Mn2CP2O2 (C2/m) by rev-vdW-DF2 => density 4.078 g/cm³, mean distance to the nearest neighbour 1.825 Å, lattice constant a 5.619 Å, lattice constant b 3.408 Å, lattice constant c 9.181 Å, β of the conventional cell 90.72 °
Ni7Si (Fm-3m) by DFT-PBEsol => lattice constant a 6.932 Å, density 8.751 g/cm³, mean distance to the nearest neighbour 2.451 Å